Simulation summary

When AuAlSiSe4 (I-4) is calculated with r²SCAN, the magnetization M is 0.00 μB/atom.

When LiPt2Ga (Fm-3m) is calculated with GGA-PBE, the magnetization M is 0.00 μB/atom.